Formula	Space group	Functional	Result	experiment
Li2MgC	Fm-3m	r2SCAN meta-GGA	calculated VBM–CBM gap 0.00 eV	-
Cs2LiYSb2	Ibam	r2SCAN meta-GGA	calculated minimum vertical gap between the valence and conduction bands 1.38 eV	-
Na4HgIn2Ga	P-4m2	r2SCAN meta-GGA	density 5.35 g/cc; ΔE vs. competing phases 27 meV per atom; cohesive energy Ec 1.76 eV/atom; DOS at the Fermi level 0.22 per eV per atom	-
Cs2RbHgF5	Pmm2	DFT (PBEsol)	density 5.17 g/cc	-
LaThAl2	Pmmn	DFT (PBEsol)	density 6.55 g/cc; DOS at the Fermi level 1.01 per eV per atom	-
rock salt holmium monosulfide	-	DFT (PBE)	bulk modulus 100 GPa	-
LuPd2Zn	Fm-3m	DFT (PBE)	modulus of elasticity in shear 10.4 GPa; Young's modulus 30 GPa	-
PbMgCdO4	Cmc21	r2SCAN meta-GGA	E_f -1.59 eV/atom	-
ZrBe2	P6/mmm	r2SCAN meta-GGA	density 4.43 g/cc; cohesive energy Ec 4.62 eV/atom; DOS at the Fermi level 0.559 per eV per atom	density 4.429 g/cm³ (X-ray density)
AgMnBr4	P21/c	r2SCAN+U+rVV10	E_f -0.76 eV/atom	-
Co2Mn2O3S	C2	r2SCAN meta-GGA	net magnetization 0.50 μB/atom	-
Rb2KCrF6	Fm-3m	r2SCAN meta-GGA	r²SCAN-calculated μ_0M_s 0.20 T	-